DFT results

ZnSiO3 (R3c) was studied in rigid-ion Morse (force field) (remark: without LO-TO splitting), where its top zone-centre optical mode equals 936 cm⁻¹.